Formula & Case & Method & Remark & ε(0/-1) − E$_{VBM}$, Ge [eV] \\
\hline
Ge vacancy near the Al$_2$O$_3$/Ge(001) interface & 3.3 Å into the Ge from interface 1, the upper (001) face of Ge against Al2O3, at a site bonded to 4 Ge & TASK & one site in one model; includes a wider rearrangement of the stack; the defect moves or rebonds away from this site; its rebonding leaves an atom further out short of a bond; not converged with the cell's size; a charge may be bound only by the small cell; the same calculation in HSE06 missed its lab check & 0.38 \\
interstitial H near the GeO$_2$/Ge(110) interface & 0.9 Å into the amorphous GeO2 from interface 2, bonded to 1 O at charge +1, bonded to 1 O at charge -1 & HISS & one site in one model; a metastable level in HSE06; includes a wider rearrangement of the stack; the H stays a proton, with its electrons on the stack's own atoms; the same calculation in HSE06 missed its lab check & 0.56 \\